First-principles data

Within r2SCAN meta-GGA, a (10-10) film of Pd6Sn2Si (thickness ≈ 12 Å, indices referred to the ordered cell) is found to have a theoretical band gap of 0.00 eV. Sr2In2Al in No. 12 was studied in r2SCAN meta-GGA, where its theoretical band gap equals 0.00 eV. Within HSE06 hybrid DFT, a (10-10) film of CrPdP (t ≈ 11 Å, outermost Cr atoms replaced with Mn) is found to have a theoretical band gap of 0.00 eV. the (100) SrNiGa3 surface in No. 107 (slab thickness = 6.4 Å) was studied in HSE06 hybrid DFT, where its theoretical band gap equals 0.00 eV. The (100) surface of SrAu2SiSe4 in I222 (9.8 Å film) was studied in HISS, where its theoretical band gap equals 2.77 eV. the (11-20) YHfP2 surface in No. 166 (slab thickness = 7.6 Å) was studied in mBEEF, where its theoretical band gap equals 0.00 eV. Sr2TaNO3 in No. 63 was studied in SCAN, where its theoretical band gap equals 1.35 eV. K4LiCuAsSb in No. 8 was studied in HSE06 hybrid DFT, where its theoretical band gap equals 1.58 eV. Within HSE06 hybrid DFT, ZnCdHg2Te4 in No. 111 is found to have a theoretical band gap of 0.81 eV. Within r2SCAN meta-GGA, the (10-10) Ni5Al surface in No. 189 (slab thickness = 11.2 Å) is found to have a theoretical band gap of 0.00 eV. Within r2SCAN meta-GGA, MnBeTe2 in No. 8 (remark: not the ground state) is found to have a theoretical band gap of 0.91 eV. Within MS0, the (11-20) K2Na2HgAs2 surface in No. 166 (slab thickness = 13.3 Å) is found to have a theoretical band gap of 0.86 eV.